Computed values

## trigonal Cd$_{2}$MgSSe$_{2}$ (P$\bar{3}$m1, no. 164)
HSE12s results
calculated E$_{gap}$: 1.34 eV

## monoclinic GaAlPAs (Cm, no. 8), lattice fixed to that of InAlPAs
SCAN results
calculated E$_{gap}$: 1.13 eV

## IrTl2PO8 (Cmmm)
LDA results
calculated E$_{gap}$: 0.00 eV

## monoclinic C$_{4}$H$_{3}$BrN$_{2}$ (P2$_{1}$/c, no. 14)
DD-r2SCANH results
calculated E$_{gap}$: 6.10 eV

## hexagonal TaW$_{3}$Te$_{8}$ (P$\bar{6}$m2, no. 187)
rev-vdW-DF2 results
calculated E$_{gap}$: 0.00 eV

## trigonal BaCaAg$_{2}$As$_{2}$ (P$\bar{3}$m1, no. 164)
evGW0@r2SCAN results
calculated E$_{gap}$: 0.34 eV

## tetragonal Co$_{2}$MnPd (P4/nmm, no. 129)
HISS results
calculated E$_{gap}$: 0.00 eV

## rhombohedral In$_{4}$Al$_{3}$P$_{5}$As$_{2}$ (R3m, no. 160), P = 6 GPa
N12 results
remark: doubtful: the result may owe much to the strain of another method's geometry
calculated E$_{gap}$: 1.15 eV

## monoclinic Al$_{8}$PAs$_{3}$Sb$_{4}$ (C2, no. 5), +0.75% uniaxial strain parallel to [010]
HSE06@PBE results
calculated E$_{gap}$: 1.80 eV

## monoclinic Mg$_{2}$CdZnTe$_{4}$ (Cm, no. 8), -0.5% uniaxial strain parallel to [001]
HSE06 results
calculated E$_{gap}$: 2.30 eV

## tetragonal NbW$_{3}$Co$_{8}$ (P$\bar{4}$m2, no. 115)
HSE06 results
calculated E$_{gap}$: 0.00 eV

## Y3AgCd2 (P-3m1)
HSE06 results
calculated E$_{gap}$: 0.00 eV

## monoclinic NbSn$_{2}$PtSe$_{8}$ (P2/m, no. 10)
vdW-DF2 results
calculated E$_{gap}$: 0.00 eV

## NaCl-type gallium(III) arsenide
WC results
calculated E$_{gap}$: 0.00 eV
observed: GaAs (zincblende, F-43m): band gap 1.43 eV

## monoclinic C$_{8}$H$_{6}$Te$_{2}$ (P2$_{1}$/c, no. 14), P = 0.5 GPa
LDA results
calculated E$_{gap}$: 1.89 eV

## monoclinic Ta$_{2}$SnTe$_{6}$ (C2/m, no. 12)
HSE06 results
calculated E$_{gap}$: 0.00 eV